Formula, Space group, Method, Calculated band gap E_g [eV]
Cs2Na3(CN2)2(N3), Cm, DFT-PBEsol, 2.16